{"compound": "Al7BN8", "space_group": "Cm", "system": "Cr at the Al position, ordered-alloy cell, site 4b, N coordination number 4, mean interatomic distance to these N atoms 1.90 Å", "method": "HSE06", "dNN(Cr–N) at q = 0 [Å]": 1.91, "displacement of Cr from the lattice site in charge state 0 [Å]": 0.12, "dNN(Cr–N) at q = -1 [Å]": 2.03, "displacement of Cr from the lattice site in charge state -1 [Å]": 0.17, "dNN(Cr–N) at q = -2 [Å]": 2.06, "displacement of Cr from the lattice site in charge state -2 [Å]": 0.31}